Simulation summary

MEAM (force field) gives Co2Fe2Mn3 [R3m, no. 160] a min. optical phonon freq. at Γ (imag. as negative) of 45.84 cm⁻¹. DFT (PBEsol) predicts that SnCdO3 [R3c, no. 161] has a min. optical phonon freq. at Γ (imag. as negative) of 93.41 cm⁻¹. DFT (PBEsol) predicts that Cu2NiCo [R3m, no. 160] has a min. optical phonon freq. at Γ (imag. as negative) of 94.92 cm⁻¹. rVV10 predicts that Au3TlO6 [C2/m, no. 12] has a min. optical phonon freq. at Γ (imag. as negative) of 35.84 cm⁻¹. SevenNet-0 (machine-learned potential) gives RuNi2Cu2 [R-3m] a min. optical phonon freq. at Γ (imag. as negative) of 60.66 cm⁻¹. PET-OMat-S (machine-learned potential) gives LaNi2Ga [P63/mmc] a min. optical phonon freq. at Γ (imag. as negative) of 48.22 cm⁻¹. PET-OMAD-S+D3(BJ) (machine-learned potential) predicts that CaMg2PBi [P3m1] has a min. optical phonon freq. at Γ (imag. as negative) of 109.2 cm⁻¹. DFT (PBEsol) predicts that HgP2 [Pna2_1, no. 33] has a min. optical phonon freq. at Γ (imag. as negative) of 41.74 cm⁻¹. PET-OMAD-S+D3(BJ) (machine-learned potential) predicts that Ag2CuPS4 [I-4] has a min. optical phonon freq. at Γ (imag. as negative) of 18.35 cm⁻¹. MACE-MPA-0 (machine-learned potential) predicts that Pd4Pt5 [Immm, no. 71] has a min. optical phonon freq. at Γ (imag. as negative) of 65.64 cm⁻¹. MACE-MPA-0 (machine-learned potential) predicts that AuFeLa3 [C2/m, no. 12] has a min. optical phonon freq. at Γ (imag. as negative) of 17.56 cm⁻¹. EAM (force field) predicts that Mo2Ta3 [I4/mmm, no. 139] has a min. optical phonon freq. at Γ (imag. as negative) of 84.68 cm⁻¹.